Within DFT-r2SCAN, TaNbMo3 (C2/m) is found to have a plasma frequency of 6.48 eV, a r.m.s. Fermi speed of 7.28 ×10⁵ m/s, a ρ_0 × λ of 9.05 ×10⁻¹⁶ Ω m², an ω_p,min of 5.94 eV, a largest principal value of ω_p of 6.78 eV and a resistivity–mean free path product along the best axis of 8.39 ×10⁻¹⁶ Ω m².
Nd5Ge3C (P63/mcm) was studied in DFT-r2SCAN, where its average QTAIM charge of Nd equals 1.46 e, its average QTAIM charge of Ge equals -1.79 e and its average QTAIM charge of C equals -1.94 e.
Ta₃V(PO₄)₆ (P1) was studied in r2SCAN+U, where its average QTAIM charge of Ta equals 3.18 e, its average QTAIM charge of V equals 2.13 e, its average QTAIM charge of P equals 3.92 e and its average QTAIM charge of O equals -1.47 e.
UH₂Te (Pmmn) was studied in DFT-r2SCAN, where its absolute local spin moment on U including SOC equals 1.57 μ_B.
Within DFT-r2SCAN, Ba₃PdIn₃Sn₂ (P6̄2m) is found to have an In 5p orbital occupancy per atom of 2.2, an In 5p-band center vs. E_F (occupied states) of -2.40 eV, a Sn 5s orbital occupancy per atom of 1.6, a Sn 5s-band center vs. E_F (occupied states) of -6.77 eV, a Sn 5p orbital occupancy per atom of 3.4 and a Sn 5p-band center vs. E_F (occupied states) of -1.47 eV.
Within DFT-r2SCAN, CuMgF6 (R-3) is found to have a K/μ of 1.28, a longitudinal speed of sound of 4.76 km/s, a shear sound velocity of 2.95 km/s, a Debye sound velocity v_D of 3.25 km/s, a T_D of 431 K and a minimum lattice contribution to the thermal conductivity of 1.2 W m-1 K-1.
VTcSe₄ (Cm) was studied in r2SCAN+rVV10, where its DOS at the Fermi level equals 0.35 per eV per atom.
Cs₃YBi₂S₆ (C2/m) was studied in r2SCAN+rVV10, where its energy separation between the two highest valence bands equals 0.24 eV.
AgBi(IO3)4 (Cc) was studied in r2SCAN+rVV10, where its Ag 4d orbital occupancy per atom equals 9.9, its centre of gravity of the occupied Ag 4d states with respect to the top of the valence band equals -1.11 eV, its Bi 6s orbital occupancy per atom equals 1.9, its centre of gravity of the occupied Bi 6s states with respect to the top of the valence band equals -8.50 eV, its Bi 6p orbital occupancy per atom equals 1.1 and its centre of gravity of the occupied Bi 6p states with respect to the top of the valence band equals -5.16 eV.
Rb₂U₃O₈(IO₃)₄ (P1̄) was studied in DFT-r2SCAN, where its elastic modulus c45 equals -1.0 GPa, its elastic modulus c46 equals 1.0 GPa and its elastic modulus c56 equals -4.0 GPa.
Within DFT-HSE06, GaAlCrF₆ (C2) is found to have a largest sphere-integrated Cr moment magnitude of 3.16 μ_B.
La₂CuAgAs₂O₂ (P4̄m2) was studied in DFT-r2SCAN, where its enthalpy of formation equals -1.86 eV atom⁻¹.